Computed values

## 1L AlInSe3 (α-In2Se3 prototype, bottom→top Se-Al-Se-In-Se), the polar form is the one with its fourfold metal below, uniform polarization reversal at fixed lattice
DFT (PBEsol) results
remark: not checked against measurements
switching barrier from the polar form: 93.36 meV per 5-atom cell
back-switching barrier from the reversed form: 77.12 meV per 5-atom cell

## an α-In2Se3-type monolayer of Al2SSe2 (S-Al-Se-Al-Se from the bottom), the polar form is the one with its fourfold metal below, uniform polarization reversal at fixed lattice
r²SCAN+rVV10 results
remark: not checked against measurements
switching barrier from the polar form: 147.20 meV per 5-atom cell
back-switching barrier from the reversed form: 90.37 meV per 5-atom cell

## α-In2Se3-type monolayer of AlInSSe2 with Se-Al-S-In-Se stacking from the bottom, the polar form is the one with its fourfold metal below, uniform polarization reversal at fixed lattice
r2SCAN meta-GGA results
remark: not checked against measurements
switching barrier from the polar form: 433.50 meV per 5-atom cell
back-switching barrier from the reversed form: 59.25 meV per 5-atom cell